Computed values

DFT-PBE run on orthorhombic NiCoF4 (Cmmm), sheared by +1.2% between the [001] and [010] axes finished: total magnetic moment per atom = 0.2 μ_B/atom
DFT-PBE run on Ni2AlO4 (Fd-3m) finished: total magnetic moment per atom = 0.4 μ_B/atom
DFT (r2SCAN) run on cubic TaCrPb2O6 (Fm-3m) finished: total magnetic moment per atom = 0.0 μ_B/atom
DFT-PBEsol run on orthorhombic Cr2BiTlO6 (Pmm2) finished: total magnetic moment per atom = 0.4 μ_B/atom
DFT-PBEsol run on hexagonal V3As2Se3 (P-62m) finished: total magnetic moment per atom = 0.4 μ_B/atom
DFT (r2SCAN) run on Mg3NiSi2O8 (Pmc21) finished: total magnetic moment per atom = 0.1 μ_B/atom
DFT-PBEsol run on orthorhombic CuMgO2 (Pmc2_1) finished: total magnetic moment per atom = 0.2 μ_B/atom
rev-vdW-DF2 run on hexagonal MoPF (P-6m2) finished: total magnetic moment per atom = 0.1 μ_B/atom
DFT (r2SCAN) run on orthorhombic VCu6TlO8 (Imm2) finished: total magnetic moment per atom = 0.2 μ_B/atom
LDA (VWN) run on tetragonal Mn2SeTe (P4mm) finished: total magnetic moment per atom = 0.7 μ_B/atom
LAK run on monoclinic MnCdSe2 (Cm), biaxially strained by +1.6% in the (010) plane finished: total magnetic moment per atom = 0.0 μ_B/atom
SCAN run on orthorhombic Ru2PbBaO6 (Imm2) finished: total magnetic moment per atom = 0.4 μ_B/atom